Cu<sub>2</sub>ZnSnS<sub>3</sub>Se (Cc) by MACE-MPA-0 (machine-learned potential) (remark: without LO-TO splitting) -> highest Γ-point phonon frequency 316 1/cm
Au<sub>4</sub>TeSe<sub>5</sub> (I4/m) by MACE-MPA-0 (machine-learned potential) (remark: without LO-TO splitting) -> highest Γ-point phonon frequency 148 1/cm